LAK on r2SCAN geometries gives a Ga atom (bonded to 4 O; 3.25 Å from the defect) at interstitial H (charge -1; as a hydroxyl; nearest metals Ga at 2.3 Å, In at 2.4 Å, In at 2.4 Å, Zn at 2.5 Å and Ga at 2.5 Å) in amorphous oxide with a metal composition of In:Ga:Zn = 2:2:1 (remark: such values missed their lab check; a learned potential made the glass; it may ionize in a larger cell; metals trap two of the electrons, and in HSE06 such forms are almost never as stable as charge +1) a quadrupole interaction constant C_Q of the ⁷¹Ga nucleus of -7.8 MHz. LAK on r2SCAN geometries predicts that a Ga atom (neighbours O at 1.80, 1.86 and 1.89 Å; H at 1.62 Å; nearest metal Ga at 2.83 Å; 1.62 Å from the defect) at an O vacancy holding one H (charge -1; as H on metal; the missing O was bonded to 1 In and 2 Ga; nearest metals Ga at 1.9 Å, Ga at 2.0 Å, In at 2.2 Å, In at 3.1 Å and Ga at 3.2 Å) in indium gallium oxide (amorphous, 1 In per 1 Ga) (remark: such values missed their lab check; a learned potential made the glass; it may ionize in a larger cell; metals trap two of the electrons, and in HSE06 such forms are almost never as stable as charge +1) has a quadrupole interaction constant C_Q of the ⁷¹Ga nucleus of -20.5 MHz and a quadrupolar asymmetry of 0.71. LAK on r2SCAN geometries gives a Ga atom (bonded to 4 O at 1.85 to 1.90 Å) in amorphous oxide with a metal composition of In:Ga:Zn = 3:2:1 (pristine, quenched model 2) (remark: such values missed their lab check; a learned potential made the glass) a quadrupole interaction constant C_Q of the ⁷¹Ga nucleus of 10.7 MHz. LAK on r2SCAN geometries gives a Ga atom (bonded to 5 O; to 4 O without the defect; 2.55 Å from the defect) at an O vacancy holding two H (charge +2; as one H on metal and a hydroxyl; the missing O was bonded to 1 In, 2 Ga and 1 Zn; nearest metals Ga at 1.7 Å, Ga at 2.2 Å, In at 2.4 Å, Zn at 2.5 Å and Zn at 3.6 Å) in amorphous oxide with a metal composition of In:Ga:Zn = 1:2:1 (remark: such values missed their lab check; a learned potential made the glass) a quadrupole interaction constant C_Q of the ⁷¹Ga nucleus of -13.7 MHz. HSE06 on r2SCAN geometries predicts that a Ga atom (bonded to 4 O; 3.42 Å from the defect) (the lower in coupling of 2 such) at interstitial H (charge +1; as a hydroxyl; nearest metals Ga at 2.3 Å, Zn at 2.6 Å, Zn at 2.7 Å, Ga at 2.9 Å and In at 3.1 Å) in amorphous InGaZnO4 with a low mass density of 5.53 g cm⁻³ (remark: such values missed their lab check; a learned potential made the glass) has a quadrupole interaction constant C_Q of the ⁷¹Ga nucleus of -13.6 MHz. LAK on r2SCAN geometries predicts that a Ga atom (bonded to 4 O; 3.08 Å from the defect) at interstitial H (charge -1; as a hydroxyl; nearest metals Zn at 2.5 Å, In at 2.7 Å, In at 2.7 Å, In at 2.9 Å and Ga at 3.1 Å) in amorphous oxide with a metal composition of In:Ga:Zn = 4:2:3 (remark: such values missed their lab check; a learned potential made the glass; it may ionize in a larger cell; metals trap two of the electrons, and in HSE06 such forms are almost never as stable as charge +1) has a quadrupole interaction constant C_Q of the ⁷¹Ga nucleus of -23.6 MHz. LAK on r2SCAN geometries predicts that a Ga atom (bonded to 4 O; 1.91 Å from the defect) at an O vacancy holding one H (charge +1; as H on metal; the missing O was bonded to 2 In and 1 Ga; nearest metals Ga at 1.9 Å, In at 2.0 Å, In at 2.1 Å, Ga at 3.4 Å and In at 3.6 Å) in amorphous In-Ga oxide (In:Ga = 2:1) (remark: such values missed their lab check; a learned potential made the glass) has a quadrupole interaction constant C_Q of the ⁷¹Ga nucleus of 23.8 MHz. DFT-r2SCAN predicts that a Ga atom (bonded to 5 O; to 4 O without the defect; 3.66 Å from the defect) at an O vacancy (charge +2; the missing O was bonded to 2 In, 1 Ga and 1 Zn; nearest metals Zn at 1.9 Å, Ga at 2.0 Å, In at 2.4 Å, In at 2.6 Å and Ga at 3.3 Å) in amorphous In-Ga-Zn oxide (In:Ga:Zn = 2:1:2) (remark: such values missed their lab check; a learned potential made the glass) has a quadrupole interaction constant C_Q of the ⁷¹Ga nucleus of -19.4 MHz and a quadrupolar asymmetry of 0.43.